Computed values

YTi2N3 (I4/mmm) was studied in r2SCAN, where its E_f equals -1.74 eV per atom. Y3Zn2CdIn6 (C2/m) was studied in PBEsol, where its E_f equals -0.44 eV per atom. Within r2SCAN, NaRa2O6Br (Fm-3m) is found to have an E_f of -1.50 eV per atom. PdCuIn4 (I422) was studied in r2SCAN, where its E_f equals -0.24 eV per atom. FePtPdNi5 (P4/mmm) was studied in HSE06, where its E_f equals -0.17 eV per atom. Within PBEsol, BaY4Ca (P4/mmm) is found to have an E_f of 0.12 eV per atom. Within LAK, Cs4TlBr5 (I4) (remark: doubtful: it includes the strain energy of another functional's geometry) is found to have an E_f of -1.96 eV per atom. Within HSE06, Sc2NbZn (P4/mmm) (remark: doubtful: it includes the strain energy of another functional's geometry) is found to have an E_f of -0.11 eV per atom. Within PBEsol, ZrTi2GeO8 (I-4) (remark: doubtful: two programs disagree under PBEsol) is found to have an E_f of -2.81 eV per atom. Within r²SCAN+D3(BJ), Zr3TiP2Se4 (Pm) is found to have an E_f of -1.50 eV per atom. TiRuRhAl (P4mm) was studied in LDA, where its E_f equals -0.92 eV per atom. Cd2SeTe (I-42d) was studied in LDA (remark: doubtful: it includes the strain energy of another functional's geometry), where its E_f equals -0.43 eV per atom. Hf2CP (P63/mmc) was studied in r2SCAN, where its E_f equals -1.26 eV per atom. Within r²SCAN-L, AuRhO2 (P63/mmc) is found to have an E_f of -0.70 eV per atom. Within vdW-DF2, Ga2BNP2 (Cm) is found to have an E_f of -0.25 eV per atom. ScAg2Ga (P4/mmm) was studied in HSE06, where its E_f equals -0.19 eV per atom.